When I4/mmm TiGa3(112) on Ima2 Ca2Ga2O5(010) is calculated with r2SCAN+rVV10, the shortest interatomic distance across the interface is 1.83 Å and the dipole potential step across the interface is 0.32 eV.

When Pa-3 PdAs2(111) on R-3 Zn2SiO4(21-31) is calculated with r2SCAN+rVV10 (remark: this method failed a lab check: work of separation), the ideal work of separation is 1.10 J/m².

We ran r2SCAN+rVV10 with HSE06 band edges on YF3 (010) [Pnma] grown on YNiBi (110) [F-43m] and found that its valence band offset of YF3 with respect to YNiBi is -7.13 eV and its conduction band offset of YF3 with respect to YNiBi is 2.96 eV.

We ran r2SCAN with HSE06 band edges on the Si (100)–RhSi interface, with interfacial C (remark: this method failed its lab check) and found that its Schottky barrier to the conduction band is 0.73 eV and its Schottky barrier to the valence band is 0.39 eV.

When La2TiO5 (001) [Pnma] covered by BaTiO3 (11-20) [R3m] is calculated with r2SCAN+rVV10, the ideal work of separation is 1.59 J/m², the shortest interatomic distance across the interface is 1.92 Å and the dipole potential step across the interface is 1.52 eV.

When SiO2 (100) (rutile type) with a Cr (110) overlayer is calculated with r2SCAN+rVV10 (remark: the interface didn't stay intact), the metal–substrate distance is 1.23 Å.

We ran r2SCAN+rVV10 on orthorhombic perovskite-structured LaScO3 (001) with a Zn (0001) overlayer and found that its metal–substrate distance is 2.40 Å.

When Dy2O3 (110) [Ia-3] covered by Nb3Sn (110) [Pm-3n] is calculated with r2SCAN+rVV10 (remark: this method failed a lab check: work of separation), the ideal work of separation is 2.22 J/m².